formula, symmetry, case, theory, remark, ⁶⁷Zn isotropic hyperfine interaction A_iso [MHz], axial hyperfine parameter b(⁶⁷Zn) (where A∥ = a + 2b) [MHz]
wurtzite zinc monoxide, P6₃mc, "N-on-O substitution complexed with a Cu-on-Zn substitution, charge +3, spin 1/2, about Cs symmetry, nucleus: Zn with 3 O at 1.91 Å, 3.16 Å from the atom with the most spin, mean of 2 alike", DFT-HSE06, may be spin-contaminated; the isotropic part lacks core polarization, 3.73, 1.45